Crystal  Space group  System  Functional  Remark  Result
Tb3Al(100) surface  Pm-3m  -  r²SCAN  -  surface energy 1.06 J/m2
MnFe6Ge6  P6/mmm  -  r²SCAN  -  E_form -0.04 eV atom⁻¹
TaV3C  Pnma  interstitial Be  r²SCAN  -  ΔV on adding one Be atom 11.0 Å3; Be-induced change in net cell magnetic moment (one atom added) 0.00 μB
Zn3WN4(230) surface  Pmn2_1  -  LDA  -  surface energy 1.19 J/m2
Ir2NbAl(101) surface  I4/mmm  -  r²SCAN  -  electron work function 4.88 eV
Zr5TiN6  C2/m  dilute Mn solute  PBEsol  -  solution energy of Mn on the Ti site 0.56 eV; ΔH_sol(Mn on Ti site) at saturation 0.69 eV; misfit volume of substitutional manganese on the titanium sublattice 1.9 Å3
CdSnBi2  I-42d  -  r²SCAN  -  calculated density 7.04 g/cc; formation energy with respect to competing phases 44 meV/atom; E_coh per atom 2.18 eV atom⁻¹; density of states at the Fermi energy 0.04 per eV per atom
thallium selenate (Tl2SeO4)  Pnma  (101) surface plane  r²SCAN  -  surface energy 0.11 J/m2
Sr3Ga2O6  R-3  -  evGW0  -  calculated band gap E_g 5.58 eV
Li2NiMnTi2O8  C2/m  neutral Vac_{O} center  r2SCAN+U  -  total magnetic moment change ΔM upon vacancy formation 2 μB
Hg2ZnS3  Cmc21  -  r²SCAN  -  E_form -0.46 eV atom⁻¹
Ca7GeRu16O48  Cm  (11-1) surface  PBEsol  may be polar  surface energy 0.76 J/m2
ordered Mg0.25Hg0.25Zn0.5Se  I-42m  H_{i} center  r2SCAN+rVV10  -  ΔV on adding one H atom 18.3 Å3; H-induced change in net cell magnetic moment (one atom added) 0.00 μB
Sr3BiBr3  I4_132  -  HSE06  -  calculated E_g^dir 2.10 eV; calculated SOC-corrected band gap 1.72 eV
PbLaO2Cl  I4mm  -  r2SCAN+rVV10  -  K_0 43 GPa
Cu7Si  P-6m2  -  r2SCAN+rVV10  -  ⟨γ⟩_Wulff 1.82 J/m2; fractional area of the dominant set of symmetry-equivalent faces on the Wulff polyhedron 35 %; flatness of the minimum-surface-energy crystal shape 1; elongation of the equilibrium morphology 1.05; equilibrium morphology sphericity 0.95; formation energy E_f of 5 nm NPs 0.115 eV atom⁻¹